Simulation summary

formula  space group  system  theory  remark  result
Sr₂YScAg₄Zn₄  #12  +1.12% shear strain between [001] and [010]  r²SCAN  -  density of states within about 0.4 eV of the Fermi energy 0.711 states/eV per atom; strain energy per atom 0.164 meV/atom; shear stress τ 0.205 GPa
In₃Al₃P₅Sb  #156  +3% biaxial strain in the (10-10) plane, other dimensions held  TM  -  density of states within about 0.4 eV of the Fermi energy 0.096 states/eV per atom
Sn₃Bi₂Se₆  #162  -  LDA  doubtful: the cell's symmetry or starting geometry may have kept it from a lower structure  density of states within about 0.4 eV of the Fermi energy 0.132 states/eV per atom
NbB2  P63/mmc  on the lattice of WB2  LDA (VWN)  -  density of states within about 0.4 eV of the Fermi energy 0.126 states/eV per atom
Rh₂ZnCoBi₈  #139  -  HSE  -  density of states within about 0.4 eV of the Fermi energy 0.351 states/eV per atom
Zr2VAl3  R-3m  spins alternating (0001) planes  GGA-PBEsol  -  density of states within about 0.4 eV of the Fermi energy 0.781 states/eV per atom; maximum local spin moment 1.282 Bohr magnetons; energy difference E − EFM (reference initialized as FM) -46.94 meV per V atom
SrAuIn  Pnma  +1.5% biaxial strain in the (001) plane  GGA-PBEsol  -  density of states within about 0.4 eV of the Fermi energy 0.512 states/eV per atom; strain energy per atom 1.946 meV/atom; average in-plane normal stress (+ tensile, − compressive) 0.801 GPa
Nb₃HfO₈  #47  on the lattice of Nb3VO8  r²SCAN  -  density of states within about 0.4 eV of the Fermi energy 0.429 states/eV per atom